DFT results

[GGA-PBEsol] hexagonal Co (P6₃/mmc), cleavage along a (0001) plane decorated with H interstitials, hydrogen sheet concentration 38.25/nm², equivalent to 2 in each primitive planar cell, neutral supercell, split at an interlayer distance of 1.98 Å: largest magnetic moment on any atom after rigid separation by 0.25 Å = 1.65 Bohr magnetons, largest magnetic moment on any atom after rigid separation by 0.45 Å = 1.65 Bohr magnetons, largest magnetic moment on any atom after rigid separation by 0.65 Å = 1.65 Bohr magnetons, largest magnetic moment on any atom after rigid separation by 0.9 Å = 1.65 Bohr magnetons, largest magnetic moment on any atom after rigid separation by 1.4 Å = 1.64 Bohr magnetons, largest magnetic moment on any atom after rigid separation by 2.2 Å = 1.65 Bohr magnetons
[PBE0-D3(BJ)/SMD//B3LYP-D4] Ga–P bond cleavage in Ga(OH)₂(H₂O)-PH₂ (a cluster model of GaP) by OH⁻ in aqueous solution, hydrolysis reaction, 3 additional explicit waters, etchant concentration 1 mol/L (remark: this method missed its lab check; includes the metal's uptake of water; the metal may hold too few waters): ΔGRC relative to isolated reactants (T = 25 °C) = -53.1 kJ/mol, free energy ΔG at 25 °C of the first activated complex, in which Ga-O forms as Ga-P breaks, taking the separated reactants as zero = 35.9 kJ/mol, Gibbs energy of the intermediate relative to the separated reactants (with the bond broken and no new group other than water on the metal, 25 °C) = 16.9 kJ/mol, product-complex free energy at 25 °C, referenced to the free reactants = -51.2 kJ/mol
[r²SCAN] amorphous InGaZnO4 of low density (5.53 g/cm³), O atom (bonded to 1 In, 1 Ga and 1 Zn; 3.06 Å from the defect) at an O vacancy (charge +2; the missing O was bonded to 2 In and 1 Zn; nearest metals Zn at 2.8 Å, In at 2.9 Å, Zn at 3.2 Å, In at 3.3 Å and Ga at 3.6 Å) (remark: not checked against measurements; a learned potential made the glass; without the cell's charged background, about 0.2 eV higher per unit of positive charge; with the core hole its sign may differ): initial-state contribution to the O 1s binding energy shift from the average over O atoms in the defect-free film = 0.13 eV, initial-state ΔBE(O 1s) vs. the same atom without the defect = 0.09 eV
[ωB97M-V//ωB97X-D3(BJ)] the gas-phase dissociation InHMeCl⁺ → InMeCl + H⁺ (remark: not checked against measurements): E_diss at 0 K = 7.08 eV
[r²SCAN] additional O atom in a-Ta₅₀Si₂₀N₃₀, individual cell, highest-lying saddle on the easiest path for long-range transport, Ta at 1.96, 1.96, 1.97 Å, zero-point vibrational energy omitted (remark: not checked against measurements; the glass itself settled at a site, which makes this unsure; for H in metallic glasses such barriers are mostly above the measured ones; a learned potential made the glass): activation energy for diffusion = 2.38 eV
[r²SCAN+rVV10//rev-vdW-DF2] RuF₄ on Al-terminated RuAl(100) with 11.2 F atoms per nm² preadsorbed, in-plane cell area 1.07 nm² (remark: the same calculation in rev-vdW-DF2 missed its lab check on clean surfaces; the surface itself rearranges; the layer rearranges into a higher form than its reference, and a lower one may exist): adsorption energy (negative values indicate binding) = -5.55 eV, adsorption energy difference from the bare surface (positive if weaker) = 2.94 eV
[transition-state theory on PBEsol] single Rh adatom at an A-type step on Rh(111) with Bi in every other edge site (remark: the same calculation in r2SCAN+rVV10 missed its lab check on barriers; the adatom is metastable, as it's lower once it enters or rearranges the surface; the added element's arrangement is assumed; the prefactor is assumed, and may be tenfold off): per-path rate constant for interlayer exchange down the step at 25 °C = 7.1e+07 s⁻¹, per-path rate constant for interlayer exchange down the step at 100 °C = 5.5e+08 s⁻¹, per-path rate constant for interlayer exchange down the step at 250 °C = 5.6e+09 s⁻¹, per-path rate constant for interlayer exchange down the step at 400 °C = 2e+10 s⁻¹
[CCSD(T)//ωB97X-D3(BJ)] gas-phase dissociative ionization e⁻ + SiH2MeCl → SiH2Cl⁺ + CH3 + 2 e⁻ (remark: not checked against measurements): thermodynamic threshold energy at 0 K = 11.72 eV